crystal & symmetry & case & functional & result \\
\hline
TiPt$_2$Zn & Pmmn & - & r²SCAN & mass per unit volume 14.20 g/cm^3; formation energy with respect to competing phases -56 meV/atom; atomization energy per atom 5.28 eV per atom; density of states at the Fermi energy 0.35 per eV per atom \\
Ca$_3$MoO$_6$ & Ia$\bar{3}$ & - & r2SCAN+U & mass per unit volume 3.80 g/cm^3; formation energy with respect to competing phases 70 meV/atom \\
CoZrSe & P4/nmm & non-spin-polarized & r2SCAN+rVV10 & mass per unit volume 7.07 g/cm^3; atomization energy per atom 5.15 eV per atom; density of states at the Fermi energy 0.828 per eV per atom \\
NiZnAs & F-43m & - & r²SCAN & mass per unit volume 7.47 g/cm^3; formation energy with respect to competing phases 8 meV/atom; atomization energy per atom 3.25 eV per atom; density of states at the Fermi energy 0.45 per eV per atom \\